{"compound": "BaCa2WN4", "space_group": "Pmn21", "method": "r2SCAN", "n (E ∥ a)": 2.220, "n (E ∥ b)": 2.175, "n_c": 2.198}
{"compound": "SrZrSi2O7", "space_group": "C2", "method": "r2SCAN", "refractive index with the optical electric field at polar angle 16° from the z-axis and azimuthal angle 180° from the x-axis": 1.758, "n (E ∥ b)": 1.792, "refractive index with the optical electric field at polar angle 74° from the z-axis and azimuthal angle 0° from the x-axis": 1.806}
{"compound": "ordered W0.25Mo0.75Se2", "space_group": "P-6m2", "method": "r²SCAN and r²SCAN+rVV10", "refractive index for light polarized perpendicular to the c axis": 3.946, "n_c": 2.579}
{"compound": "Sr2AgCuSe2F2", "space_group": "P-4m2", "method": "r2SCAN", "refractive index for light polarized perpendicular to the c axis": 2.377, "n_c": 2.064}
{"compound": "CdBeTe2", "space_group": "I-42d", "method": "r²SCAN and r²SCAN+rVV10", "refractive index for light polarized perpendicular to the c axis": 2.745, "n_c": 2.652}
{"compound": "BaSrMgAsP", "space_group": "Cmc21", "method": "r²SCAN and r²SCAN+rVV10", "n (E ∥ a)": 2.752, "n (E ∥ b)": 2.733, "n_c": 2.731}
{"compound": "Mg3In2Se6", "space_group": "R3", "method": "r2SCAN", "refractive index for light polarized perpendicular to the c axis": 2.310, "n_c": 2.302}
{"compound": "Cu2BeSiSe4", "space_group": "I-42m", "method": "r2SCAN", "refractive index for light polarized perpendicular to the c axis": 2.762, "n_c": 2.907}
{"compound": "LaIn(AsO4)2", "space_group": "I-4", "method": "r2SCAN", "refractive index for light polarized perpendicular to the c axis": 2.018, "n_c": 1.980}
{"compound": "In3PS3", "space_group": "Pmn21", "method": "r²SCAN and r²SCAN+rVV10", "n (E ∥ a)": 2.535, "n (E ∥ b)": 2.509, "n_c": 2.494}
{"compound": "delta1-LiZnPO4", "method": "r2SCAN", "n (E ∥ a)": 1.611, "n (E ∥ b)": 1.613, "n_c": 1.601}
{"compound": "orthorhombic GeS2", "space_group": "Fdd2", "method": "r²SCAN and r²SCAN+rVV10", "n (E ∥ a)": 2.235, "n (E ∥ b)": 2.278, "n_c": 2.081, "measured": "refractive index = 2.3 (orthorhombic, single crystal, greatest principal value, yellow light)"}